DFT results

crystal	space group	case	method	remark	result
Al₄As₂PSb	I-42m	+3% axial strain along [100] at fixed cross-section	PET-OMat-S (machine-learned potential)	without LO-TO splitting	highest phonon wavenumber at q = 0 (without LO–TO splitting) 377 cm^-1
La₂Mg₂Pd	I4/mmm	(001) biaxial strain, ε = +1.5%	PET-MAD-S 1.6 (machine-learned potential)	-	average volume per atom 27.0 Å³ per atom
CdO₆Zn₅	P3m1	-	HLE16	-	calculated Eg 1.97 eV
Cd₂GaLiSe₄	I-4	-	DFT-PBEsol	-	bulk modulus B 45 GPa
LiSnTi₂	Cmmm	-	rev-vdW-DF2	-	DOS within ~0.4 eV of EF 1.074 states/eV per atom
Mg₂Pd₃Sb	C2/m	-	DFT-r2SCAN	-	lattice constant a 7.870 Å; lattice constant b 4.555 Å; unit-cell parameter c 5.548 Å; crystallographic density Dx 8.176 g/cm³; mean NN distance 2.743 Å; mean interatomic distance between antimony and its 8 nearest neighbouring atoms 2.785 Å
Ga2B3P5	Imm2	-	PET-OMAD-S (machine-learned potential)	-	frequency of the lowest Γ-point optical mode (negative values denote imaginary frequencies) 88.62 cm^-1; κl,avg (300 K) 46.86 W/(m·K); mean κ_lat of the monoisotopic crystal at room temperature 49.75 W/(m·K)
MoZr₄	I4/m	-	PET-OMAD-S (machine-learned potential)	-	frequency of the lowest Γ-point optical mode (negative values denote imaginary frequencies) 70.69 cm^-1
orthorhombic Mo₂O₈Zr	-	-2% [001] uniaxial strain	DFT-PBEsol	doubtful: the cell isn't fully relaxed	static εr 12.2
Ga₂InLaPd	I-4m2	-	BEEF-vdW	-	average volume per atom 21.8 Å³ per atom
AlAsInP	Cm	-	HISS+SOC	-	calculated lowest direct band-gap energy E_dir 2.232 eV
YScNi4Ga2	P-6m2	-	DFT-HSE06	-	calculated Eg 0.00 eV